Relaxed structures from a DFT study of Sb on Au's site at the 1/2⟨110⟩ 60° dislocation in Au (Fm-3m)

They can include metastable forms and reference structures, such as a clean host or a free molecule. Learned potentials proposed many of the starting structures, and made any amorphous part.

The defect in the dipole's cell (Au629Sb), relaxed in PBEsol with the first 429 atoms held:
630
Lattice="43.9403 0 -0.7218 1.2405 28.2963 0.7132 0 0 8.6613" pbc="T T T"
Au 20.598 1.246 -0.286
Au 27.482 3.318 -0.309
Au 32.586 3.256 -0.284
Au 22.343 3.484 -0.265
Au 42.462 10.467 -0.264
Au 44.093 12.923 -0.321
Au 37.706 3.279 -0.156
Au 29.203 5.614 -0.243
Au 34.266 5.583 -0.192
Au 24.117 5.735 -0.234
Au 30.933 7.942 -0.177
Au 25.957 8.037 -0.189
Au 40.888 8.031 -0.162
Au 41.219 1.049 -0.068
Au 39.33 5.637 -0.109
Au 35.922 7.942 -0.146
Au 42.842 3.41 -0.025
Au 21.354 15.452 0.074
Au 19.93 20.302 0.224
Au 3.418 10.666 0.269
Au 1.867 8.208 0.388
Au 1.799 15.387 0.369
Au 20.11 27.293 0.397
Au 0.494 5.775 0.713
Au 44.384 24.811 0.692
Au 2.457 1.239 0.805
Au 4.097 3.591 0.917
Au 23.183 1.144 1.118
Au 7.662 1.351 1.085
Au 30.035 3.273 1.136
Au 18.012 1.334 1.193
Au 12.848 1.4 1.218
Au 35.143 3.259 1.212
Au 24.919 3.391 1.15
Au 19.751 3.582 1.217
Au 31.735 5.588 1.218
Au 26.666 5.664 1.198
Au 21.545 5.822 1.233
Au 5.761 5.899 1.224
Au 43.357 8.107 1.224
Au 40.011 10.398 1.245
Au 41.647 12.837 1.196
Au 43.294 15.285 1.17
Au 38.634 0.983 1.28
Au 9.334 3.659 1.262
Au 14.542 3.7 1.284
Au 36.798 5.597 1.295
Au 16.305 5.97 1.303
Au 33.429 7.931 1.283
Au 28.44 7.978 1.257
Au 38.409 7.977 1.301
Au 23.492 8.119 1.263
Au 18.646 8.322 1.307
Au 25.274 10.454 1.323
Au 43.805 1.14 1.448
Au 40.27 3.332 1.357
Au 41.872 5.698 1.374
Au 11.007 5.981 1.366
Au 9.122 8.33 1.445
Au 13.89 8.419 1.369
Au 20.42 10.669 1.357
Au 15.572 10.831 1.417
Au 22.11 13.006 1.426
Au 10.721 10.801 1.496
Au 12.356 13.234 1.533
Au 17.24 13.196 1.471
Au 18.917 15.545 1.533
Au 4.005 22.616 1.545
Au 2.067 27.171 1.468
Au 5.866 10.718 1.619
Au 7.485 13.149 1.627
Au 9.132 15.587 1.625
Au 14.023 15.634 1.564
Au 20.619 17.889 1.6
Au 10.79 18.008 1.618
Au 15.715 18.008 1.606
Au 7.477 20.34 1.625
Au 12.456 20.394 1.639
Au 9.081 22.722 1.625
Au 5.604 24.982 1.56
Au 7.237 27.334 1.633
Au 4.296 8.295 1.67
Au 4.246 15.476 1.737
Au 5.88 17.917 1.686
Au 2.531 20.204 1.712
Au 17.445 20.357 1.665
Au 14.144 22.739 1.703
Au 19.211 22.674 1.725
Au 10.732 25.063 1.705
Au 0.971 10.565 1.813
Au 2.598 13.026 1.765
Au 0.98 17.745 1.847
Au 20.953 24.951 1.775
Au 15.841 25.058 1.786
Au 22.688 27.201 1.808
Au 12.407 27.382 1.825
Au 17.54 27.356 1.858
Au 43.414 27.073 2.108
Au 1.488 3.501 2.22
Au 3.093 5.848 2.314
Au 5.052 1.319 2.366
Au 20.598 1.246 2.601
Au 10.262 1.38 2.627
Au 27.482 3.318 2.578
Au 32.586 3.256 2.603
Au 22.343 3.484 2.622
Au 6.723 3.623 2.591
Au 29.203 5.614 2.644
Au 42.462 10.467 2.623
Au 44.093 12.923 2.566
Au 44.024 20.101 2.555
Au 15.429 1.388 2.66
Au 37.706 3.279 2.731
Au 11.938 3.695 2.737
Au 17.148 3.66 2.698
Au 34.266 5.583 2.695
Au 24.117 5.735 2.653
Au 18.942 5.908 2.709
Au 30.933 7.942 2.711
Au 35.922 7.942 2.741
Au 25.957 8.037 2.698
Au 40.888 8.031 2.725
Au 21.054 8.219 2.725
Au 41.219 1.049 2.819
Au 39.33 5.637 2.779
Au 8.383 5.939 2.796
Au 13.651 5.997 2.784
Au 11.514 8.386 2.846
Au 16.263 8.397 2.781
Au 22.843 10.556 2.78
Au 17.998 10.77 2.828
Au 42.842 3.41 2.863
Au 13.146 10.839 2.897
Au 19.678 13.114 2.891
Au 14.798 13.238 2.943
Au 1.439 22.538 2.922
Au 3.031 24.902 2.941
Au 6.713 8.3 2.967
Au 8.297 10.752 2.992
Au 9.92 13.196 3.019
Au 21.354 15.452 2.961
Au 11.576 15.624 3.033
Au 16.472 15.608 2.99
Au 18.173 17.963 3.049
Au 6.548 22.679 3.028
Au 4.653 27.264 2.984
Au 5.044 13.1 3.134
Au 6.69 15.538 3.118
Au 8.333 17.971 3.086
Au 13.252 18.023 3.052
Au 4.998 20.283 3.091
Au 19.93 20.302 3.111
Au 9.963 20.378 3.069
Au 14.952 20.387 3.098
Au 11.613 22.74 3.112
Au 8.168 25.039 3.072
Au 3.418 10.666 3.156
Au 3.428 17.845 3.199
Au 16.676 22.719 3.165
Au 18.393 25.019 3.232
Au 13.289 25.069 3.204
Au 9.827 27.364 3.191
Au 1.867 8.208 3.275
Au 1.799 15.387 3.256
Au 20.11 27.293 3.284
Au 14.975 27.384 3.3
Au 0.494 5.775 3.6
Au 44.384 24.811 3.579
Au 2.457 1.239 3.692
Au 4.097 3.591 3.804
Au 23.183 1.144 4.005
Au 7.662 1.351 3.972
Au 30.035 3.273 4.023
Au 24.919 3.391 4.037
Au 18.012 1.334 4.08
Au 12.848 1.4 4.105
Au 35.143 3.259 4.099
Au 19.751 3.582 4.104
Au 9.334 3.659 4.149
Au 31.735 5.588 4.105
Au 26.666 5.664 4.085
Au 21.545 5.822 4.12
Au 5.761 5.899 4.111
Au 28.44 7.978 4.144
Au 43.357 8.107 4.111
Au 40.011 10.398 4.132
Au 41.647 12.837 4.083
Au 43.294 15.285 4.057
Au 38.634 0.983 4.167
Au 40.27 3.332 4.244
Au 14.542 3.7 4.171
Au 36.798 5.597 4.182
Au 16.305 5.97 4.191
Au 33.429 7.931 4.17
Au 38.409 7.977 4.188
Au 23.492 8.119 4.15
Au 18.646 8.322 4.194
Au 25.274 10.454 4.21
Au 20.42 10.669 4.245
Au 43.805 1.14 4.335
Au 41.872 5.698 4.261
Au 11.007 5.981 4.253
Au 9.122 8.33 4.332
Au 13.89 8.419 4.257
Au 15.572 10.831 4.304
Au 22.11 13.006 4.313
Au 10.721 10.801 4.383
Au 12.356 13.234 4.42
Au 17.24 13.196 4.358
Au 18.917 15.545 4.42
Au 4.005 22.616 4.433
Au 5.604 24.982 4.447
Au 2.067 27.171 4.355
Au 5.866 10.718 4.506
Au 7.485 13.149 4.514
Au 9.132 15.587 4.512
Au 14.023 15.634 4.451
Au 20.619 17.889 4.487
Au 10.79 18.008 4.505
Au 15.715 18.008 4.493
Au 7.477 20.34 4.512
Au 12.456 20.394 4.526
Au 9.081 22.722 4.512
Au 7.237 27.334 4.52
Au 4.296 8.295 4.557
Au 4.246 15.476 4.624
Au 5.88 17.917 4.573
Au 2.531 20.204 4.599
Au 17.445 20.357 4.552
Au 14.144 22.739 4.59
Au 19.211 22.674 4.612
Au 10.732 25.063 4.592
Au 0.971 10.565 4.7
Au 2.598 13.026 4.652
Au 0.98 17.745 4.734
Au 20.953 24.951 4.662
Au 15.841 25.058 4.673
Au 22.688 27.201 4.695
Au 12.407 27.382 4.712
Au 17.54 27.356 4.746
Au 43.414 27.073 4.996
Au 1.488 3.501 5.107
Au 3.093 5.848 5.201
Au 5.052 1.319 5.253
Au 44.024 20.101 5.442
Au 20.598 1.246 5.488
Au 10.262 1.38 5.514
Au 15.429 1.388 5.547
Au 27.482 3.318 5.465
Au 32.586 3.256 5.49
Au 22.343 3.484 5.51
Au 6.723 3.623 5.478
Au 29.203 5.614 5.531
Au 24.117 5.735 5.54
Au 42.462 10.467 5.51
Au 44.093 12.923 5.453
Au 37.706 3.279 5.618
Au 11.938 3.695 5.624
Au 17.148 3.66 5.586
Au 34.266 5.583 5.582
Au 18.942 5.908 5.596
Au 30.933 7.942 5.598
Au 35.922 7.942 5.628
Au 25.957 8.037 5.586
Au 40.888 8.031 5.612
Au 21.054 8.219 5.612
Au 41.219 1.049 5.706
Au 39.33 5.637 5.666
Au 8.383 5.94 5.683
Au 13.651 5.997 5.671
Au 11.514 8.386 5.733
Au 16.263 8.397 5.668
Au 22.843 10.556 5.667
Au 17.998 10.77 5.715
Au 42.842 3.41 5.75
Au 13.145 10.839 5.784
Au 19.678 13.114 5.778
Au 14.798 13.238 5.83
Au 21.354 15.452 5.848
Au 1.439 22.538 5.809
Au 3.031 24.902 5.828
Au 6.713 8.3 5.855
Au 8.297 10.752 5.879
Au 9.92 13.196 5.906
Au 11.576 15.624 5.92
Au 16.472 15.608 5.877
Au 13.252 18.023 5.939
Au 18.173 17.963 5.936
Au 6.548 22.679 5.916
Au 4.653 27.264 5.871
Au 3.418 10.666 6.043
Au 5.044 13.1 6.021
Au 6.69 15.538 6.005
Au 8.333 17.971 5.973
Au 4.998 20.283 5.978
Au 19.93 20.302 5.998
Au 9.963 20.378 5.956
Au 14.952 20.387 5.985
Au 11.613 22.74 5.999
Au 8.168 25.039 5.959
Au 1.799 15.387 6.143
Au 3.428 17.845 6.086
Au 16.676 22.719 6.052
Au 18.393 25.019 6.119
Au 13.289 25.069 6.091
Au 9.827 27.364 6.078
Au 1.867 8.208 6.162
Au 20.11 27.293 6.171
Au 14.975 27.384 6.187
Au 0.494 5.775 6.487
Au 44.384 24.811 6.466
Au 2.457 1.239 6.579
Au 4.097 3.591 6.692
Au 23.183 1.144 6.893
Au 7.662 1.351 6.859
Au 30.035 3.273 6.91
Au 24.919 3.391 6.925
Au 43.294 15.285 6.944
Au 18.012 1.334 6.968
Au 12.848 1.4 6.992
Au 35.143 3.259 6.987
Au 19.751 3.582 6.991
Au 9.334 3.659 7.037
Au 31.735 5.588 6.992
Au 26.666 5.664 6.973
Au 21.545 5.822 7.007
Au 5.761 5.899 6.998
Au 28.44 7.978 7.031
Au 23.492 8.119 7.038
Au 43.357 8.107 6.999
Au 40.011 10.398 7.019
Au 41.647 12.837 6.971
Au 38.634 0.983 7.053
Au 40.27 3.332 7.131
Au 14.542 3.7 7.058
Au 36.798 5.597 7.069
Au 41.872 5.698 7.149
Au 11.007 5.981 7.14
Au 16.305 5.97 7.078
Au 33.429 7.931 7.057
Au 38.409 7.977 7.075
Au 18.646 8.322 7.081
Au 13.89 8.419 7.144
Au 25.274 10.454 7.098
Au 20.42 10.669 7.131
Au 43.805 1.14 7.223
Au 9.122 8.33 7.219
Au 15.572 10.831 7.191
Au 22.11 13.006 7.2
Au 17.24 13.196 7.245
Au 2.067 27.171 7.242
Au 10.721 10.801 7.27
Au 12.356 13.234 7.307
Au 18.917 15.545 7.307
Au 14.023 15.634 7.338
Au 4.005 22.616 7.32
Au 5.604 24.982 7.334
Au 4.296 8.295 7.444
Au 5.866 10.718 7.393
Au 7.485 13.149 7.402
Au 9.132 15.587 7.399
Au 20.619 17.889 7.374
Au 10.79 18.008 7.392
Au 15.715 18.008 7.38
Au 7.477 20.34 7.399
Au 12.456 20.394 7.413
Au 17.445 20.357 7.439
Au 9.081 22.722 7.399
Au 7.237 27.334 7.407
Au 2.598 13.026 7.539
Au 4.246 15.476 7.511
Au 5.88 17.917 7.461
Au 2.531 20.204 7.486
Au 14.144 22.739 7.477
Au 19.211 22.674 7.499
Au 20.953 24.951 7.549
Au 10.732 25.063 7.479
Au 0.971 10.565 7.586
Au 0.98 17.745 7.621
Au 15.841 25.058 7.56
Au 22.688 27.201 7.582
Au 12.407 27.382 7.599
Au 17.54 27.356 7.633
Au 43.414 27.073 7.883
Au 1.488 3.502 7.994
Au 5.052 1.319 8.14
Au 3.093 5.848 8.088
Au 44.024 20.101 8.33
Au 10.262 1.38 8.401
Au 15.429 1.388 8.434
Au 6.723 3.623 8.365
Au 11.938 3.695 8.511
Au 17.148 3.66 8.472
Au 18.942 5.908 8.483
Au 21.054 8.219 8.499
Au 8.383 5.939 8.569
Au 13.651 5.997 8.558
Au 11.514 8.386 8.62
Au 16.263 8.397 8.555
Au 22.843 10.556 8.554
Au 17.998 10.77 8.602
Au 6.713 8.3 8.741
Au 13.146 10.839 8.671
Au 19.678 13.114 8.665
Au 14.798 13.238 8.717
Au 1.439 22.538 8.695
Au 3.031 24.902 8.715
Au 8.297 10.752 8.766
Au 9.92 13.196 8.793
Au 11.576 15.624 8.807
Au 16.472 15.608 8.764
Au 13.252 18.023 8.826
Au 18.173 17.963 8.823
Au 9.963 20.378 8.843
Au 6.548 22.679 8.802
Au 8.168 25.039 8.846
Au 4.653 27.264 8.757
Au 5.044 13.1 8.908
Au 6.69 15.538 8.892
Au 8.333 17.971 8.86
Au 4.998 20.283 8.865
Au 14.952 20.387 8.872
Au 11.613 22.74 8.886
Au 16.676 22.719 8.939
Au 3.428 17.845 8.973
Au 18.393 25.019 9.006
Au 13.289 25.069 8.977
Au 9.827 27.364 8.965
Au 14.975 27.384 9.074
Au 30.899 0.946 -0.376
Au 25.76 1.05 -0.357
Au 36.048 0.959 -0.275
Au 37.559 10.345 -0.158
Au 39.204 12.777 -0.187
Au 40.849 15.213 -0.202
Au 42.474 17.646 -0.22
Au 32.637 10.299 -0.128
Au 27.719 10.373 -0.125
Au 29.421 12.721 -0.066
Au 34.318 12.688 -0.107
Au 35.977 15.116 -0.094
Au 37.601 17.565 -0.066
Au 24.54 12.89 -0.037
Au 31.097 15.079 -0.019
Au 26.216 15.221 0.032
Au 32.755 17.461 0.028
Au 39.187 20.017 -0.036
Au 27.89 17.558 0.095
Au 23.048 17.786 0.143
Au 34.405 19.918 0.099
Au 37.5 22.378 0.123
Au 29.572 19.937 0.174
Au 24.814 20.123 0.205
Au 26.921 22.433 0.228
Au 32.227 22.391 0.182
Au 33.956 24.641 0.187
Au 28.712 24.69 0.242
Au 21.758 22.609 0.273
Au 39.154 24.697 0.322
Au 23.527 24.862 0.306
Au 35.62 26.947 0.293
Au 30.439 26.955 0.267
Au 25.27 27.099 0.328
Au 40.821 27 0.543
Au 42.775 22.469 0.575
Au 33.47 0.944 1.095
Au 28.331 0.984 1.065
Au 30.175 10.322 1.318
Au 35.102 10.308 1.307
Au 36.763 12.727 1.302
Au 38.411 15.166 1.3
Au 40.03 17.597 1.312
Au 41.603 20.021 1.269
Au 31.87 12.687 1.36
Au 26.979 12.794 1.392
Au 33.542 15.071 1.395
Au 35.182 17.501 1.431
Au 28.658 15.141 1.452
Au 23.785 15.336 1.497
Au 30.326 17.505 1.505
Au 36.792 19.985 1.489
Au 25.47 17.668 1.565
Au 31.988 19.926 1.588
Au 27.204 20.017 1.636
Au 34.889 22.342 1.56
Au 29.573 22.377 1.634
Au 22.384 20.225 1.661
Au 40.118 22.419 1.68
Au 24.328 22.524 1.697
Au 31.322 24.662 1.658
Au 36.55 24.664 1.659
Au 26.117 24.764 1.716
Au 33.03 26.931 1.707
Au 27.854 27.012 1.739
Au 38.212 26.971 1.83
Au 41.775 24.728 1.983
Au 30.9 0.946 2.51
Au 25.76 1.051 2.53
Au 36.047 0.958 2.612
Au 37.559 10.345 2.729
Au 39.204 12.778 2.7
Au 40.849 15.213 2.685
Au 42.475 17.646 2.667
Au 32.637 10.301 2.759
Au 27.718 10.374 2.762
Au 29.422 12.727 2.821
Au 34.321 12.683 2.779
Au 35.981 15.111 2.794
Au 37.604 17.561 2.821
Au 39.199 20.018 2.85
Au 24.542 12.891 2.85
Au 31.099 15.094 2.866
Au 26.219 15.225 2.918
Au 32.756 17.484 2.909
Au 27.896 17.566 2.981
Au 23.049 17.785 3.03
Au 29.599 19.947 3.043
Au 34.387 19.932 2.966
Au 32.241 22.36 3.04
Au 37.507 22.381 3.009
Au 24.805 20.124 3.093
Au 26.936 22.438 3.112
Au 33.948 24.638 3.077
Au 28.718 24.683 3.125
Au 21.759 22.609 3.16
Au 39.157 24.699 3.208
Au 23.528 24.861 3.193
Au 35.617 26.945 3.181
Au 30.434 26.964 3.157
Au 25.27 27.1 3.216
Au 40.822 27.001 3.43
Au 42.776 22.47 3.463
Au 33.468 0.944 3.982
Au 28.331 0.984 3.956
Au 30.174 10.323 4.204
Au 35.101 10.307 4.195
Au 31.869 12.689 4.246
Au 36.763 12.725 4.19
Au 38.412 15.165 4.19
Au 40.031 17.597 4.2
Au 41.603 20.021 4.16
Au 26.978 12.793 4.278
Au 28.657 15.142 4.337
Au 33.543 15.069 4.27
Au 35.183 17.506 4.309
Au 23.785 15.336 4.384
Au 30.325 17.506 4.39
Au 31.992 19.92 4.431
Au 36.794 19.984 4.357
Au 34.894 22.344 4.442
Au 25.47 17.668 4.452
Au 27.206 20.015 4.505
Au 29.579 22.375 4.527
Au 31.324 24.66 4.529
Au 36.552 24.665 4.544
Au 22.384 20.225 4.551
Au 40.119 22.418 4.568
Au 24.329 22.524 4.583
Au 26.116 24.764 4.602
Au 33.029 26.932 4.595
Au 27.854 27.012 4.624
Au 38.214 26.971 4.717
Au 41.776 24.728 4.871
Au 30.899 0.946 5.398
Au 25.76 1.051 5.418
Au 36.047 0.959 5.499
Au 32.637 10.299 5.645
Au 37.559 10.344 5.617
Au 27.718 10.373 5.648
Au 39.204 12.777 5.587
Au 40.85 15.213 5.573
Au 42.474 17.645 5.555
Au 29.42 12.723 5.707
Au 34.318 12.688 5.667
Au 24.54 12.89 5.737
Au 35.977 15.115 5.681
Au 37.602 17.564 5.709
Au 39.189 20.018 5.738
Au 31.096 15.081 5.752
Au 26.215 15.22 5.804
Au 32.759 17.45 5.784
Au 34.408 19.917 5.83
Au 27.888 17.556 5.867
Au 23.048 17.786 5.917
Au 29.574 19.929 5.915
Au 32.249 22.39 5.901
Au 37.505 22.379 5.895
Au 24.815 20.123 5.978
Au 26.92 22.432 5.995
Au 21.758 22.609 6.047
Au 33.958 24.644 5.966
Au 28.711 24.689 6.006
Au 30.439 26.954 6.044
Au 39.157 24.698 6.095
Au 23.527 24.862 6.08
Au 35.618 26.948 6.069
Au 25.27 27.099 6.103
Au 40.822 27.001 6.317
Au 42.774 22.469 6.351
Au 28.331 0.982 6.841
Au 33.466 0.943 6.869
Au 41.6 20.021 7.046
Au 30.174 10.321 7.091
Au 35.101 10.309 7.081
Au 31.869 12.684 7.133
Au 36.763 12.727 7.077
Au 38.411 15.166 7.076
Au 40.029 17.597 7.087
Au 26.976 12.788 7.166
Au 28.65 15.126 7.227
Au 33.541 15.07 7.164
Au 35.179 17.509 7.2
Au 23.784 15.337 7.271
Au 30.315 17.476 7.278
Au 25.469 17.667 7.339
Sb 31.987 19.985 7.337
Au 36.785 19.988 7.254
Au 34.893 22.34 7.333
Au 27.208 20.015 7.401
Au 22.387 20.225 7.436
Au 29.518 22.384 7.412
Au 31.316 24.643 7.421
Au 36.553 24.665 7.432
Au 40.115 22.417 7.456
Au 24.325 22.523 7.471
Au 26.115 24.762 7.49
Au 33.025 26.929 7.482
Au 27.853 27.011 7.511
Au 38.215 26.971 7.605
Au 41.774 24.727 7.757
